monoclinic LaIrAuSn₂ (space group P2₁/m) / DFT-r2SCAN / mean Bader atomic volume of lanthanum 23.1 Å³ / mean Bader atomic volume of iridium 26.5 Å³ / mean Bader atomic volume of gold 25.0 Å³ / mean Bader atomic volume of tin 20.6 Å³